wurtzite AlN (space group P63mc), Si on Al's site next to Y on Al's site, charge 0, spin 1/2, about C1 symmetry, nucleus: Al with 4 N at 1.88 to 1.90 Å, 3.12 Å from the atom with the most spin by DD-PBE0 on HSE06 geometries (remark: the isotropic part lacks core polarization) => isotropic hyperfine parameter a for ²⁷Al 55.2 MHz, ²⁷Al anisotropic hyperfine constant b (A∥ = a + 2b) 2.60 MHz
θ-Al2O3, N–F defect pair (N_O–F_O), charge -1, spin 1/2, on the O site with 3 Al at a mean 1.83 Å and the O site with 4 Al at a mean 1.93 Å, about C1 symmetry, nucleus: Al with 3 O at 1.77 to 1.80 Å and 1 F at 1.82 Å, with the most spin by r²SCAN on HSE06 geometries (remark: this charge is never the stable one; the isotropic part lacks core polarization) => isotropic hyperfine parameter a for ²⁷Al 469 MHz, ²⁷Al anisotropic hyperfine constant b (A∥ = a + 2b) 23.2 MHz